Computed values

1. TiTaZnC [R3m, No. 160], (11-20) slab, thickness t = 9.2 Å: HISS+SOC work function 3.2 eV
2. Ba6PtNi [P-31c, No. 163], (10-10) slab, thickness t = 13.2 Å: DFT (PBEsol) work function 2.4 eV
3. Cu2P, (111)-oriented film, about 12 Å thick, with palladium in place of the outermost copper: hybrid DFT (HSE06) work function 4.6 eV
4. SrNiCuSi [R3m, No. 160], (11-20) slab, thickness t = 10.1 Å: DFT (LDA) work function 3.5 eV
5. Ta12Cr [R-3m, No. 166], (10-11) slab, thickness t = 13.8 Å: r2SCAN+SOC work function 4.2 eV
6. RuRhPtAl3 [Amm2], (010) surface, 4.2 Å film: r2SCAN+SOC work function 4.9 eV
7. FeCoGa [I4mm], (100) surface, 7.1 Å film: BEEF-vdW work function 4.4 eV
8. V2WSi6 [C222, No. 21], (001) slab, thickness t = 12.7 Å: optB86b-vdW work function 4.2 eV
9. NiCu2Zn3 [P-3m1, No. 164], (10-10) slab, thickness t = 10.6 Å: DFT (r2SCAN) work function 4.4 eV
10. Au3In [Pmmn, No. 59], (001) slab, thickness t = 15.4 Å: r2SCAN+SOC work function 4.7 eV
11. Pd5Se2 [C2/c], (001) surface, 8.2 Å film: optB88-vdW work function 5.0 eV
12. LaAuAs, (11-20)-oriented film, thickness t ≈ 9 Å (ordered-cell indices), Ni substitution at the outermost Au sites: DFT (r2SCAN) work function 3.1 eV